Simulation summary

Task: estimate the r2SCAN result for Sc4Ru2CuZn in R-3m.
Answer: modulus of the copper nuclear quadrupole coupling e²Qq/h 0.598 MHz, highest NQR transition frequency for Cu 0.299 MHz, zz component of the Zn electric-field-gradient tensor in its principal axis system -0.17 ×10²¹ V/m², EFG asymmetry (Zn) 0.00, modulus of the zinc nuclear quadrupole coupling e²Qq/h 0.495 MHz and highest NQR transition frequency for Zn 0.148 MHz

Q: What does r2SCAN+rVV10 give for BiO4N in Aem2?
A: The modulus of the nitrogen nuclear quadrupole coupling e²Qq/h is 0.558 MHz and the highest NQR transition frequency for N is 0.447 MHz.

Q: What does r2SCAN give for GaZnNi2 in P4/mmm?
A: The modulus of the zinc nuclear quadrupole coupling e²Qq/h is 6.19 MHz, the highest NQR transition frequency for Zn is 1.86 MHz, the zz component of the Ga electric-field-gradient tensor in its principal axis system is -0.40 ×10²¹ V/m², the EFG asymmetry (Ga) is 0.00, the modulus of the gallium nuclear quadrupole coupling e²Qq/h is 1.67 MHz and the highest NQR transition frequency for Ga is 0.837 MHz.

Q: What does r2SCAN give for SnInPt2Sr in P4/nmm?
A: The modulus of the indium nuclear quadrupole coupling e²Qq/h is 36.8 MHz, the highest NQR transition frequency for In is 6.14 MHz, the zz component of the Sn electric-field-gradient tensor in its principal axis system is -3.18 ×10²¹ V/m² and the EFG asymmetry (Sn) is 0.00.

Q: What does r2SCAN give for LaMgAg2Au4 in R-3m?
A: The modulus of the magnesium nuclear quadrupole coupling e²Qq/h is 0.893 MHz, the highest NQR transition frequency for Mg is 0.268 MHz, the zz component of the Ag electric-field-gradient tensor in its principal axis system is 5.50 ×10²¹ V/m² and the EFG asymmetry (Ag) is 0.00.

Task: estimate the r2SCAN+rVV10 result for MnTl3Sb2Se6 in C2/m.
Answer: modulus of the antimony nuclear quadrupole coupling e²Qq/h 2.40 MHz and highest NQR transition frequency for Sb 0.703 MHz

Task: estimate the r2SCAN result for Co3Zn2Ga2 in R-3m.
Answer: modulus of the gallium nuclear quadrupole coupling e²Qq/h 25.8 MHz and highest NQR transition frequency for Ga 12.9 MHz

Q: What does r2SCAN+U+rVV10 give for Mn3GeCl8 in R-3m?
A: The modulus of the germanium nuclear quadrupole coupling e²Qq/h is 7.10 MHz and the highest NQR transition frequency for Ge is 1.18 MHz.

Task: estimate the r2SCAN result for ordered Hf0.5Zr0.5FeIrAl in P-4m2.
Answer: modulus of the zirconium nuclear quadrupole coupling e²Qq/h 0.182 MHz, highest NQR transition frequency for Zr 0.055 MHz, zz component of the Fe electric-field-gradient tensor in its principal axis system -0.23 ×10²¹ V/m² and EFG asymmetry (Fe) 0.97

Q: What does r2SCAN give for Tutton salt Cs2Mg(SeO4)2·6H2O?
A: The modulus of the magnesium nuclear quadrupole coupling e²Qq/h is 3.91 MHz, the highest NQR transition frequency for Mg is 1.12 MHz, the zz component of the Se electric-field-gradient tensor in its principal axis system is -1.38 ×10²¹ V/m² and the EFG asymmetry (Se) is 0.87.

Task: estimate the r2SCAN result for ZnZrGe in Pnma.
Answer: modulus of the zinc nuclear quadrupole coupling e²Qq/h 8.60 MHz, highest NQR transition frequency for Zn 2.53 MHz, zz component of the Ge electric-field-gradient tensor in its principal axis system 8.59 ×10²¹ V/m², EFG asymmetry (Ge) 0.05, modulus of the germanium nuclear quadrupole coupling e²Qq/h 40.7 MHz and highest NQR transition frequency for Ge 6.79 MHz

Task: estimate the r2SCAN+U result for UBaKCl6 in P-31c.
Answer: modulus of the barium nuclear quadrupole coupling e²Qq/h 36.7 MHz, highest NQR transition frequency for Ba 18.4 MHz, zz component of the Cl electric-field-gradient tensor in its principal axis system -3.04 ×10²¹ V/m², EFG asymmetry (Cl) 0.76, modulus of the chlorine nuclear quadrupole coupling e²Qq/h 6.02 MHz and highest NQR transition frequency for Cl 3.29 MHz

Q: What does r2SCAN give for AlGe in Imm2?
A: The modulus of the germanium nuclear quadrupole coupling e²Qq/h is 79.1 MHz and the highest NQR transition frequency for Ge is 13.1 MHz.

Q: What does r2SCAN give for Au2MgSb in P4/mmm?
A: The modulus of the antimony nuclear quadrupole coupling e²Qq/h is 382 MHz and the highest NQR transition frequency for Sb is 115 MHz.

Task: estimate the r2SCAN+rVV10 result for Zr6FeLaCsCl18 in P-31c.
Answer: modulus of the zirconium nuclear quadrupole coupling e²Qq/h 35.7 MHz and highest NQR transition frequency for Zr 10.7 MHz

Task: estimate the r2SCAN+rVV10 result for C13H12ClN3O3S in P-1.
Answer: modulus of the chlorine nuclear quadrupole coupling e²Qq/h 70.2 MHz and highest NQR transition frequency for Cl 35.1 MHz